First-principles data

Li<sub>3</sub>UO<sub>4</sub> (space group I4/mmm) was studied in HSE06, where its ΔH<sub>f</sub> equals -2.78 eV/atom.
RhAsS (space group Pmn2<sub>1</sub>) (temperature: 300) was studied in r2SCAN, where its four-phonon scattering fraction for heat-carrying modes at 300 K from the Boltzmann transport equation with r2SCAN equals 3 % and its thermal-conductivity-weighted median phonon mean free path at 300 K from r2SCAN BTE calculations equals 118.6 nm.
Within the Bethe-Salpeter equation (on r²SCAN's bands), MgGaCl<sub>3</sub> (space group Pm-3m) (gap: G0W0) is found to have a S<sub>1</sub> exciton binding energy (BSE) of 0.515 eV, an energy separation from S<sub>1</sub> to the first bright excitonic state of 0.000 meV, an energy of the first non-dark singlet exciton relative to the lowest singlet of 0.000 meV, a first bright exciton's total oscillator strength of 15.16 per nm³ and a polarization-maximized oscillator strength of the lowest bright excitonic transition of 15.2 per nm³.
RbNaSiO<sub>3</sub> (space group Pc) was studied in a learned potential, harmonic, on a structure that the potential relaxed and DFT didn't, where its lowest zone-center optical phonon frequency (MLIP, imaginary shown as negative) equals 40 cm-1, its highest zone-centre mode wavenumber from an ML force field neglecting LO/TO splitting equals 1109 cm-1, its lowest phonon frequency at cell-doubling wavevectors from a machine-learning potential (negative if imaginary) equals 28 cm-1, its MLIP minimum phonon frequency ω<sub>min</sub> (negative if imaginary, otherwise 0) equals 0 cm-1, its upper limit of the phonon spectrum predicted by an ML potential equals 1114 cm-1 and its MLIP-predicted mean phonon wavenumber equals 381 cm-1.
Within r²SCAN+rVV10, Na<sub>2</sub>(BF<sub>4</sub>)F (space group I4<sub>1</sub>/amd) is found to have a V/N of 13.0 Å^3/atom.
Within HSE06, calcium hafnate (space group Cmcm) is found to have a calculated lowest direct bandgap of 4.88 eV.
cubic double perovskite strontium gallium tantalate was studied in DD-r²SCANH with spin-orbit coupling, where its calculated band gap equals 6.51 eV.
Within r2SCAN, ScHfGaGe3 (space group Amm2) is found to have a highest zone-centre vibrational wavenumber excluding the longitudinal-optical (LO) shift of 285 cm-1, a lowest optical phonon frequency of 85 cm-1 and a Sc vibrational wavenumber (in phase with its own images) of 225 cm-1.
Within r2SCAN, InSnO<sub>2</sub> (space group I4/mmm) is found to have a ΔH<sub>f</sub> of -1.46 eV/atom.
YbAg<sub>4</sub> (space group I4/m) (U: 5, valence: 2) was studied in r²SCAN+U, with Yb²⁺ and U = 5 eV, where its position of the highest occupied 4f level (r2SCAN+U) equals -1.1 eV.
Within r2SCAN, Zr<sub>14</sub>CoNi<sub>2</sub>Cu<sub>17</sub> (space group P1) is found to have a V/N of 16.0 Å^3/atom.
BaCuGe (space group P63/mmc) was studied in PBEsol, where its resistivity of a square wire of width 8 nm at 300 K equals 36.0 μΩ-cm.